First-principles data

When In on Si's site next to interstitial O in diamond cubic Si [Fd-3m] (charge 0, spin 1/2, about Cs symmetry, nucleus: Si with 1 O at 1.64 Å and 3 Si at 2.33 to 2.35 Å, 3.18 Å from the atom with the most spin) is calculated with HSE (remark: the isotropic part lacks core polarization), the ²⁹Si A-tensor principal component of least magnitude is -12.8 MHz, the ²⁹Si principal hyperfine coupling constant (intermediate in magnitude) is -12.9 MHz and the largest-magnitude principal component of A(²⁹Si) is -18.3 MHz.